formula, space group, method, magnetic moment [μB/atom]
RbCu15ZnBe7Ge8Te32, P1, HSEsol, 0.00
hexagonal La2O9Si3, P6_3/m, r2SCAN meta-GGA, 0.00
tetragonal Co7Ga16Zr, I4/mmm, r2SCAN meta-GGA, 0.14
hexagonal caesium graphite (CsC8), P6/mmm, r2SCAN meta-GGA, 0.00
orthorhombic Ru7Sb8Sr4, Pmma, r2SCAN meta-GGA, 0.00
CrB2, R-3m, r2SCAN meta-GGA, 0.00
monoclinic C2Hf6N5, C2/m, r2SCAN meta-GGA, 0.00
orthorhombic AlIn4Rh5, Cmmm, r2SCAN+rVV10, 0.00
orthorhombic GeHf, Cmcm, r2SCAN+rVV10, 0.00
orthorhombic lutetium(III) sulfide (Lu2S3), Pnma, r2SCAN+rVV10, 0.00
monoclinic Al3GaTe6, Pm, r2SCAN+rVV10, 0.00
tetragonal Ag2Ru2Zr3, I4/mmm, r2SCAN meta-GGA, 0.00
tetragonal Co3Pd, P4/nmm, r2SCAN meta-GGA, 1.48
triclinic Hf5LiO30YZr10, P1, r2SCAN meta-GGA, 0.00
rhombohedral As3Pt2, R-3c, r2SCAN meta-GGA, 0.00
rhombohedral Bi2ClSe, R-3m, r2SCAN+rVV10, 0.00